DFT results

| Crystal | System | Functional | Remark | Average ICOHP of the Br-W bonds for added Br coordinated to 1 W [eV] | Mean Br-W bond order (ICOBI) for added Br bonded to 1 W |
|---|---|---|---|---|---|
| initially bare monoclinic WO3(001), after adsorbing 5.5 HBr per nm² | 1.08 nm² cell | r2SCAN+rVV10 | from a provisional projection | -3.49 | 0.66 |